Simulation summary

Crystal; Symmetry; Case; Theory; Remark; Surface energy per unit area [J/m2]; experiment
W; Im-3m; (111) surface, 10.1 Å film; AM05; doubtful: it includes the strain energy of another functional's geometry; 3.86; W (Im-3m): mean surface energy 2.765 J/m²